First-principles data

Li3Co2(PO4)(P2O7) in P1 by r2SCAN+U -> calculated energy band gap 3.6 eV
Lu2ZrSbO4 in P4/mmm by r²SCAN -> net spin moment 0.0 μB per atom